Computed values

compound  symmetry  method  result
AlSiP3  #62  HSE06  calculated smallest direct gap 1.90 eV; bandgap calculated with spin–orbit coupling (SOC) 0.87 eV
Na4TiS4  #114  r²SCAN  Na-site V_zz -0.79 ×10²¹ V/m²; η_Q(Na) 0.40; Na quadrupolar coupling magnitude 1.98 MHz; highest-frequency Na NQR line 1.02 MHz; Ti-site V_zz 1.71 ×10²¹ V/m²; η_Q(Ti) 0.00
RbAsPo2  #166  r²SCAN+rVV10  m_n* parallel to the (001) plane 0.040 m_0; conduction-band effective mass along c 0.48 m_0
Cs2Tl3Cl5  #12  r²SCAN+rVV10  cesium 5p occupation number per atom 6.0; occupied Cs 5p band centre relative to the VBM -6.87 eV; thallium 6s occupation number per atom 1.9; occupied Tl 6s band centre relative to the VBM -3.31 eV; thallium 6p occupation number per atom 0.8; chlorine 3p occupation number per atom 5.6
K3Ti2NbO8  P-3m1  r²SCAN + spin-orbit coupling  r2SCAN+SOC band gap 3.03 eV
Ca2Zn7Al  P-4m2  r²SCAN  small-sphere absorption in water over the 400–700 nm range 23 μm²/μm³; small-sphere absorption in water over the 700–1350 nm range 3.8 μm²/μm³
CaMnOsP2  #119  r²SCAN  first-neighbor distance r(Mn–P) 2.36 angstrom; first-neighbor distance r(Os–P) 2.36 angstrom; first-neighbor distance r(Ca–P) 3.06 angstrom
RaLaCuTe3  Cmcm  r²SCAN+rVV10  first-neighbor distance r(Cu–Te) 2.66 angstrom; first-neighbor distance r(La–Te) 3.13 angstrom; first-neighbor distance r(Ra–Te) 3.55 angstrom
TbMnGe  #62  r²SCAN  average Bader charge of Tb 1.42 e; average Bader charge of Mn 0.23 e; average Bader charge of Ge -1.65 e
Cs2PuO3  Cmc21  r²SCAN+U  oxygen 2p occupation number per atom 4.9; occupied O 2p band centre relative to the VBM -2.08 eV
SrIrN  #131  r²SCAN  D(E_F) with spin-orbit interaction 0.28 per eV per atom
La2MgPd4P3  #115  r²SCAN  average Bader charge of La 1.60 e; average Bader charge of Mg 1.55 e; average Bader charge of Pd -0.63 e; average Bader charge of P -0.75 e
MnNpF6  Fm-3m  r²SCAN+U  average volume per atom 19.6 Å³/atom
CrCl3·6H2O  #167  r²SCAN+U+rVV10 shifted to the HSE06 gap  refractive index perpendicular to the c axis at 589 nm 1.65; index of refraction along c at a wavelength of 589 nm 1.56
Sc6Pt5Al  #10  r²SCAN  average volume per atom 18.0 Å³/atom
Rb4U3NbO12  #229  r²SCAN+U  enthalpy of formation -3.05 eV/atom
VWO4  #109  r²SCAN+U shifted to the HSE06 gap  refractive index perpendicular to the c axis at 589 nm 2.15; index of refraction along c at a wavelength of 589 nm 2.56
Ti6BeSb2  #189  r²SCAN  Sb quadrupolar coupling magnitude 91.0 MHz; highest-frequency Sb NQR line 27.3 MHz
WC-type ruthenium monoboride  -  r²SCAN  resistivity–mean free path product along the worst axis 24.8 ×10⁻¹⁶ Ω m²
Hf2ON2  P1  r²SCAN  effective mass of electrons at an angle of 22° to [10−1] 0.64 m_0; effective mass of electrons at an angle of 21° to [101] 0.68 m_0; m_e* at 22° from b 0.75 m_0
Hg2TeI  #46  r²SCAN+rVV10  mean atoms-in-molecules (AIM) basin volume for Hg 28.7 Å^3; mean atoms-in-molecules (AIM) basin volume for Te 37.0 Å^3; mean atoms-in-molecules (AIM) basin volume for I 45.3 Å^3
K2USn2S6  #12  r²SCAN+rVV10 shifted to the HSE06 gap  refractive index at 589 nm normal to the ab plane 2.37; RI at 589 nm (along a) 4.01; RI at 589 nm (along b) 4.38
Sc5Zn2Sb  #140  r²SCAN  scandium 3d density of states at the Fermi energy per eV per scandium atom 0.94; zinc 3d density of states at the Fermi energy per eV per zinc atom 0.025; antimony 5s density of states at the Fermi energy per eV per antimony atom 0.007; antimony 5p density of states at the Fermi energy per eV per antimony atom 0.039
Mg2ScTaO6  R3  r²SCAN  bulk modulus 173 GPa
C12H8Cl2N2O4S  #2  r²SCAN  E_g (r2SCAN, no SOC) 2.28 eV
Fe2RhBr8  #8  r²SCAN+U+rVV10  mean atoms-in-molecules (AIM) basin volume for Fe 13.2 Å^3; mean atoms-in-molecules (AIM) basin volume for Rh 14.7 Å^3; mean atoms-in-molecules (AIM) basin volume for Br 34.6 Å^3
Sr2LaSb2  #164  r²SCAN+rVV10  net spin moment with SOC 0.52 μB per formula unit
AuSeBr  Pnma  r²SCAN+rVV10  first-neighbor distance r(Au–Se) 2.47 angstrom; first-neighbor distance r(Au–Br) 2.49 angstrom
Sr3GeBr2  #71  r²SCAN+rVV10 shifted to the HSE06 gap  RI at 589 nm (along a) 2.19; RI at 589 nm (along b) 2.96; index of refraction along c at a wavelength of 589 nm 3.16
KHg2GaBr4  #70  r²SCAN+rVV10  gallium 4p occupation number per atom 1.7; bromine 4p occupation number per atom 5.4; occupied Br 4p band centre relative to the VBM -2.00 eV
ScRh2PtB  #123  r²SCAN  Sc-site V_zz -0.03 ×10²¹ V/m²; Rh-site V_zz 3.51 ×10²¹ V/m²; η_Q(Rh) 0.21; B-site V_zz 0.02 ×10²¹ V/m²
C5H5NO2  #19  r²SCAN+rVV10  average Bader charge of C 0.48 e; average Bader charge of H 0.29 e; average Bader charge of O -1.26 e; average Bader charge of N -1.36 e